DFT results

Crystal  System  Method  Proportion of Ge 4s character in the vertically ionised molecular orbital [%]  Proportion of O 2p character in the vertically ionised molecular orbital [%]  Proportion of Ge 4p character in the vertically ionised molecular orbital [%]  Proportion of Cl 3p character in the vertically ionised molecular orbital [%]  Weight of the vertical-ionisation hole orbital outside the span of the occupied free-atom shells [%]  r_rms (ionized orbital, vertical ionization) [angstrom]
gaseous GeCl(OH)2  name: chlorodihydroxogermanium  ωB97M-V//ωB97X-D3(BJ)  28  26  23  17  5  1.8